Simulation summary

formula  space group  case  method  result
1T-titanium diselenide  -  biaxially strained by -0.5% in the (0001) plane  PBE+D3(BJ)  ε$_⊥$ (normal to the (0001) plane) 0.279 %
CuPt-ordered Ga$_2$AsSb  R3m  -  GGA-PBE  unit-cell parameter a 4.238 Å; unit-cell parameter c 20.77 Å; density 5.183 g/cm^3; average nearest-neighbor distance 2.544 Å